Calculated properties

rhombohedral BiSr2SbO6 (R-3, No. 148) by HSE06 (remark: without LO-TO splitting) -> top zone-centre optical mode 700 1/cm
tetragonal barium tin oxide Ba4Sn3O10 (I4/mmm, No. 139) by rigid-ion Morse (force field) -> C44 48.55 GPa, isotropic Poisson ratio (VRH) 0.281, polycrystalline longitudinal sound velocity 5.532 km s⁻¹, polycrystalline shear wave velocity 3.053 km s⁻¹, ΘD (elastic) 410.6 K